Q: What does r2SCAN give for the (031) Cu2 Ge1 Pd5 surface (Pbam)?
A: The surface formation energy is 1.56 J/m².

Task: estimate the r2SCAN result for the (4-3-11) N4 Si2 Ti1 surface (R-3).
Answer: surface formation energy 2.14 J/m²

Task: estimate the r2SCAN result for the (0001) surface of C40 VSi2 (P6222).
Answer: surface formation energy 2.08 J/m²

Task: estimate the r2SCAN+U result for the (0001) Al2 Co1 Cu1 O6 surface (R3).
Answer: surface formation energy 1.80 J/m²

Q: What does PBEsol give for the (113) Ir1 Pt3 Si2 surface (P-4m2)?
A: The surface formation energy is 2.15 J/m².

Q: What does r2SCAN give for the (10-13) Ba1 Cu2 Si1 surface (P6_3/mmc)?
A: The surface formation energy is 0.91 J/m².

Task: estimate the r2SCAN+rVV10 result for a (101)-oriented surface of Pt2Si (diplatinum silicide) (I4/mmm).
Answer: surface formation energy 1.73 J/m²

Task: estimate the r2SCAN result for the (20-21) surface of ScRu3Be2Al6 (P6/mmm).
Answer: surface formation energy 1.75 J/m²